Compound, Case, Method, Remark, Change in spin moment of the ferromagnetic slab upon adsorption [μB per molecule]
adsorbate-free Co(0001) surface, "ordered monolayer of the carboxylic acid C19H38O2 (R-COOH → RCOO* + ½ H2, R = octadecyl), coverage 5.44 molecules nm⁻², 2 per surface cell", optB88-vdW on rev-vdW-DF2 geometries, not checked against measurements; uncertain by about 0.2 μB, -0.1
bare Ni(111), "ordered monolayer of the phosphonic acid C11H26NO3P (R-PO(OH)2 → RPO3H* + ½ H2, R = 11-aminoundecyl), 3.21 molecules per nm², 1 per cell", BEEF-vdW on rev-vdW-DF2 geometries, not checked against measurements; uncertain by about 0.2 μB, 0.3